First-principles data

We ran HSE06@PBE on GaInO3 (space group R3c) (+1.5% (0001) biaxial strain) and found that its calculated minimum direct band gap is 3.169 eV. Measurements on unstrained GaInO3 (β-Ga2O3 type, C2/m) find a band gap of 3.3 eV (approximate).